Computed values

r2SCAN meta-GGA gives Cd4 Mg1 Se5 in #82 an electron effective mass of 0.13 m_e.
r2SCAN meta-GGA gives MgCd4S2Se3 in R3m an electron effective mass of 0.14 m_e.
HLE17 gives K2 S2 Sb1 Sc1 Te2 in #10 an electron effective mass of 0.50 m_e.
DFT (PBEsol) predicts that Ca2 Cd1 O6 Se1 in #148 has an electron effective mass of 0.50 m_e.
r2SCAN meta-GGA gives N7 Sc4 Y3 in #160 an electron effective mass of 0.22 m_e.
LAK predicts that Hg1 Mg3 S2 Te2 in #156 has an electron effective mass of 0.18 m_e.
r2SCAN meta-GGA gives Gd3GaO6 in Cm an electron effective mass of 0.43 m_e.
r2SCAN meta-GGA gives B1 Cd2 Cl1 N2 in #15 an electron effective mass of 0.41 m_e.